compound  symmetry  system  method  remark  e²qQ/h of ²⁷Al [MHz]  η_EFG  N↑ − N↓ in the atom's Voronoi cell [electrons]  Ns↑ − Ns↓ in the atom's PAW sphere [electrons]  Np↑ − Np↓ in the atom's PAW sphere [electrons]  Nd↑ − Nd↓ in the atom's PAW sphere [electrons]
wurtzite AlN  P6_3mc, #186  Zr dopant on an Al site complexed with an Y dopant on an Al site, charge -1, spin 1, about Cs symmetry, nucleus: Al with 4 N at 1.80 to 1.92 Å, 3.23 Å from the atom with the most spin, mean of 2 alike  hybrid DFT (HSE06)  sensitive to the k-mesh  -4.74  0.71  0.012  0.002  0.003  0.002